DFT results

According to r2SCAN, monoclinic La3B2N3 (P2/m) has a mean Bader charge on lanthanum atoms of 1.74 e, a mean Bader charge on boron atoms of 0.39 e and a mean Bader charge on nitrogen atoms of -2.00 e.
At the r2SCAN level, CuAuSn6 (C2/m) shows a Cu 3d partial density of states at the Fermi level per eV per Cu atom of 0.051, an Au 5d partial density of states at the Fermi level per eV per Au atom of 0.045, a Sn 5s partial density of states at the Fermi level per eV per Sn atom of 0.054 and a Sn 5p partial density of states at the Fermi level per eV per Sn atom of 0.51.
According to r2SCAN, orthorhombic Eu2Pb (Pnma) has a relative change in magnetic moment per unit volumetric strain, (dM/M)/(dV/V) of -0.03 and a modulus of hydrostatic compression of 19.5 GPa.
According to r2SCAN+rVV10, orthorhombic Ca2Au2Sb (Immm) has an avg. Bader vol. (Ca) of 14.1 Å³, an avg. Bader vol. (Au) of 30.0 Å³ and an avg. Bader vol. (Sb) of 33.3 Å³.
According to HSE06, rhombohedral NaIn2PuBr6 (R3) has a calculated direct band gap of 3.03 eV.
According to r2SCAN+rVV10, wurtzite CuI has an occupation n_3d per Cu atom of 9.9, a Cu 3d-band center vs. VBM (occupied states) of -1.86 eV, an occupation n_5p per I atom of 5.4 and an I 5p-band center vs. VBM (occupied states) of -4.14 eV.
At the r2SCAN+U level, cubic BaLaCrTiO6 (F-43m) shows a net spin moment of 0.0 μB/atom.
According to r2SCAN, tetragonal YPt2Zn4 (P42/mnm) has a dNN(Pt–Zn) of 2.55 Å and a dNN(Y–Pt) of 2.99 Å.